MgHfWO6 (P42nm) was studied in r2SCAN meta-GGA (remark: signs depend on the cell's orientation), where its electrooptic constant r$_{33}$ equals -5.68 pm/V, its electrooptic constant r$_{13}$ equals 1.33 pm/V and its electrooptic constant r$_{51}$ equals 1.11 pm/V.
Within HSE06 + spin-orbit coupling, electrons in ZnSb2O6 (P42/mnm) is found to have a thermoelectric power at 900 K and a carrier density of 1e+18 cm⁻³ of -465 μV/K, a thermoelectric power at 900 K and a carrier density of 1e+19 cm⁻³ of -271 μV/K and a thermoelectric power at 900 K and a carrier density of 1e+20 cm⁻³ of -106 μV/K.
Tl$_2$Nb$_6$VCl$_{18}$ (R-3, No. 148) (absolute temperature 600 K) was studied in r2SCAN+U, where its a-axis phonon thermal conductivity κ$_{ph}$ equals 0.28 W/m·K, its LTC along the b-axis equals 0.28 W/m·K and its c-axis lattice thermal conductivity equals 0.35 W/m·K.
Within r2SCAN + spin-orbit coupling, hole carriers in AgCNH$_2$S$_2$ (I-42d, No. 122) is found to have a thermoelectric power at 900 K and a carrier density of 1e+18 cm⁻³ of 814 μV/K, a thermoelectric power at 900 K and a carrier density of 1e+19 cm⁻³ of 615 μV/K, a thermoelectric power at 900 K and a carrier density of 1e+20 cm⁻³ of 417 μV/K and a thermoelectric power at 900 K and a carrier density of 1e+21 cm⁻³ of 217 μV/K.
Bi$_2$SF$_4$ (P4$_2$/mnm, No. 136) was studied in r2SCAN meta-GGA (remark: has imaginary modes; without LO-TO splitting), where its maximum zone-center phonon frequency (no LO-TO splitting) equals 394 cm-1.
Within HSE06 + spin-orbit coupling, mobile electrons in Ba$_2$LaAg$_5$S$_6$ (C2/m, No. 12) is found to have a thermoelectric power at 900 K and a carrier density of 1e+18 cm⁻³ of -598 μV/K, a thermoelectric power at 900 K and a carrier density of 1e+19 cm⁻³ of -400 μV/K, a thermoelectric power at 900 K and a carrier density of 1e+20 cm⁻³ of -206 μV/K and a thermoelectric power at 900 K and a carrier density of 1e+21 cm⁻³ of -54 μV/K.
Within r2SCAN meta-GGA, Sr$_2$TiO(PO$_4$)$_2$ (Cc, No. 9) (absolute temperature 300 K) is found to have a frequency at which the normalised accumulated lattice thermal conductivity reaches 50% of 66 cm-1 and a frequency at which the normalised accumulated lattice thermal conductivity reaches 90% of 543 cm-1.
Electrons in ZrBr (R-3m) was studied in HSE06 + spin-orbit coupling, where its thermoelectric power at 300 K and a carrier density of 1e+18 cm⁻³ equals 44 μV/K, its thermoelectric power at 300 K and a carrier density of 1e+19 cm⁻³ equals -53 μV/K, its thermoelectric power at 300 K and a carrier density of 1e+20 cm⁻³ equals -314 μV/K and its thermoelectric power at 300 K and a carrier density of 1e+21 cm⁻³ equals -150 μV/K.
Cs3TlF6 (I4/mmm) was studied in r2SCAN meta-GGA (remark: has imaginary modes), where its frequency of the most unstable phonon mode equals -112 cm-1 and its highest phonon frequency ω$_{max}$ equals 482 cm-1.
Within r2SCAN+rVV10, Cs$_4$U(SCN)$_8$ (P4/n, No. 85) is found to have a highest phonon frequency ω$_{max}$ of 2143 cm-1, a frequency of the highest longitudinal optical (LO) mode at the Γ point of 2143 cm-1, an average phonon frequency of 430 cm-1, a Debye temperature Θ$_D$ based on the mean phonon frequency ⟨ω⟩ of 825 K, a largest frequency gap in the phonon band structure of 1196 cm-1 and a zero-point vibrational energy (ZPVE) of 80.0 meV atom⁻¹.
Sb2Te5 (C2/m) was studied in HSE06 + spin-orbit coupling, where its undoped electrical conductivity over relaxation time along the best-conducting direction at 300 K equals 0.00032 ×10¹⁸ per Ω m s, its undoped electrical conductivity over relaxation time along the best-conducting direction at 600 K equals 0.094 ×10¹⁸ per Ω m s, its undoped electrical conductivity over relaxation time along the best-conducting direction at 900 K equals 0.79 ×10¹⁸ per Ω m s, its undoped σ/τ along the second-best conducting axis at 300 K equals 0.00022 ×10¹⁸ per Ω m s, its undoped σ/τ along the second-best conducting axis at 600 K equals 0.057 ×10¹⁸ per Ω m s and its undoped σ/τ along the second-best conducting axis at 900 K equals 0.46 ×10¹⁸ per Ω m s.
In$_2$GaF$_5$ (C2/c, No. 15) was studied in r2SCAN+rVV10, where its cell volume per atom equals 16.6 Å³ per atom.